low-density a-InGaZnO4 model with ρ = 5.53 g·cm⁻³, Zn atom (bonded to 4 O; to 5 O without the defect; 3.42 Å from the defect) at an O vacancy holding one H (charge -1; as H on metal; the missing O was bonded to 2 In, 1 Ga and 1 Zn; nearest metals Zn at 1.6 Å, In at 2.0 Å, In at 2.7 Å, Ga at 3.3 Å and Zn at 3.4 Å)
functional: HSE06 on r²SCAN geometries
remark: such values missed their lab check; a learned potential made the glass; metals trap two of the electrons, and in HSE06 such forms are almost never as stable as charge +1; includes a lasting rearrangement of the glass; the sign means little, as η is near 1
⁶⁷Zn quadrupolar coupling constant C_Q: -21.5 MHz

PF2 adsorbed on RhAl(110) exposing both Al and Rh atoms
functional: rev-vdW-DF2
remark: this method missed its lab check
ΔE_form with HF, PH3 and H2 gases as the energy reference: -2.51 eV